{"compound": "Ga4Mn", "space_group": "Im-3m", "system": "+1.2% biaxial strain in the (001) plane", "method": "r2SCAN meta-GGA", "remark": "doubtful", "D(E) averaged from about 0.4 eV below to about 0.4 eV above E_F [states/eV per atom]": 0.243, "energy relative to the unstrained structure [meV/atom]": 2.733}
{"compound": "hexagonal hafnium diboride", "system": "+1.6% uniaxial strain along [0001], other dimensions held", "method": "r2SCAN meta-GGA", "lowest optical-branch frequency at the BZ center (negative for an imaginary mode) [cm-1]": 434.0}